Simulation summary

According to DFT-HSE06, a nearest-neighbor Zr$_\text{Hf}$–H$_\text{i}$ pair in m-hafnium oxide (charge 0, spin 1/2, about C1 symmetry, nucleus: Hf with 7 O at 2.04 to 2.26 Å, 5.67 Å from the atom with the most spin) (remark: hardly checked against measurements for such a metal; this charge is never the stable one; the isotropic part lacks core polarization) has a principal component of A(¹⁷⁷Hf) with the smallest absolute value of 7.97 MHz, a ¹⁷⁷Hf HFC principal value A$_{ii}$ (second largest in magnitude) of 8.46 MHz and a hafnium-177 hyperfine interaction tensor eigenvalue farthest from zero of 8.73 MHz.